crystal, symmetry, system, method, remark, result
MnFeSi5, #11, -, r2SCAN meta-GGA, -, cell volume per atom 13.1 Å³/atom
SbTeBr(102), #62, -, r2SCAN+rVV10, -, E_surf 0.25 J/m2
CaMgCo2N2, P-4m2, -, DFT (PBEsol), -, formation energy per atom -0.53 eV atom⁻¹
Rh(NO2)3, #148, -, r2SCAN meta-GGA, -, formation energy per atom -0.33 eV atom⁻¹
La2In3N5, #4, -, r2SCAN meta-GGA, -, cell volume per atom 17.8 Å³/atom
LiB2C5N, #62, -, "a learned potential, on a structure that the potential relaxed and DFT didn't", -, MLIP-relaxed volume (no DFT relaxation) 8.88 Å³/atom
Y3Ge, #62, -, r2SCAN meta-GGA, the magnetic order is undecided, maximum local moment m_max 0.16 μ_B; μ0M 0.11 T; magnitude of the spin polarization at the Fermi level 22 %; energy of the lowest non-ferromagnetic order relative to the ferromagnetic state 0.5 meV per magnetic atom
strontium selenogallate, #97, -, r2SCAN+rVV10, the crystal is unstable, negative of the reaction energy for O2 uptake 4.68 eV per molecule
Ca2FeCu2ZnAs4, #156, -, r2SCAN meta-GGA, -, elastic shear modulus 29 GPa; modulus of elasticity in tension 76 GPa
Ba2CaMnSe4, #36, -, r2SCAN meta-GGA, -, density 4.62 g cm⁻³; energy above the convex hull of competing phases 63 meV/atom; atomization energy per atom 4.41 eV atom⁻¹
MgBeTe2, #122, -, HSE06 hybrid DFT, with a line 90% as strong at 409 cm⁻¹, frequency of the most intense IR-active phonon with the HSE06 hybrid functional 436 cm⁻¹
Cr3VS8, P63/mmc, -, r2SCAN meta-GGA, -, calculated minimum direct band gap 0.49 eV
Ti3Mn3C, Fd-3m, -, r2SCAN meta-GGA, -, magnetization M 0.28 Bohr magnetons per atom
HfZr4C4, #2, -, r2SCAN meta-GGA, -, formation energy per atom -0.97 eV atom⁻¹
V5O12, #14, -, r2SCAN+U, the magnetic order is undecided, maximum local moment m_max 0.69 μ_B; μ0M 0.05 T; energy of the lowest non-ferromagnetic order relative to the ferromagnetic state 0.0 meV per magnetic atom
Cr2GeO5, #2, -, r2SCAN+U, -, cell volume per atom 9.9 Å³/atom
BaCuFeO3, #46, -, r2SCAN+U, -, calculated minimum direct band gap 1.74 eV
TiVGa, #194, -, DFT (PBEsol), -, cell volume per atom 14.3 Å³/atom
Hf3Ti2Co2Pd13, #123, -, r2SCAN meta-GGA, -, density 11.83 g cm⁻³; energy above the convex hull of competing phases 25 meV/atom; atomization energy per atom 5.27 eV atom⁻¹; N(EF) 0.19 per eV per atom
Fe3C4H6S3, #12, "double counting: fixed, bands: pbesol, kelvin: 600", "PBEsol+DMFT at 600 K with a fixed double counting, paramagnetic", -, "Eg (DMFT, paramagnetic) 0.0 eV; correlation-induced mass enhancement calculated with DMFT 1.44; DMFT electronic specific heat coefficient per formula unit 9.9 mJ/(mol K²); maximum persistent local magnetic moment along one axis in the paramagnetic state (DMFT) 0.26 μ_B; largest equal-time local moment ⟨m_z²⟩^(1/2) from dynamical mean-field theory (DMFT) 1.80 μ_B"
Ca3WInAs5, #1, -, r2SCAN meta-GGA, -, density 5.25 g cm⁻³; energy above the convex hull of competing phases 119 meV/atom; atomization energy per atom 3.86 eV atom⁻¹; N(EF) 0.13 per eV per atom
Sc2Ta3Ir5, P21/m, -, "PET-MAD, harmonic, on a structure that the potential relaxed and DFT didn't", -, "wavenumber of the lowest-lying q = 0 optical phonon computed with an ML potential (negative for an unstable mode) 12 cm⁻¹; highest Γ-point phonon frequency without LO-TO splitting (machine-learning potential) 309 cm⁻¹; lowest phonon frequency at cell-doubling wavevectors from a machine-learning potential (negative if imaginary) 5 cm⁻¹; largest imaginary phonon frequency from a machine-learning potential (given as negative, 0 if none) 0 cm⁻¹; maximum phonon frequency (machine-learning potential) 349 cm⁻¹; average vibrational frequency calculated with a machine-learned force field 145 cm⁻¹"
CuRu2OI6, #10, -, r2SCAN+rVV10, -, cell volume per atom 29.3 Å³/atom
Ti3CrC, #5, -, r2SCAN meta-GGA, -, magnetization M 0.00 Bohr magnetons per atom